Simulation summary

Crystal; Space group; Theory; Remark; E_f [eV per atom]
orthorhombic ordered NiGe0.5Si0.5; Pmc21; MACE-MPA-0 (machine-learned potential); -; -0.4
monoclinic ordered MoSi0.5Ge1.5; Pm; DFT (PBE); doubtful: it includes the strain energy of another functional's geometry; -0.2
orthorhombic SrIn2Al2; Imm2; LAK; -; -0.2
AuCo2Sn; P-6m2; SevenNet-l3i5 (machine-learned potential); -; 0.3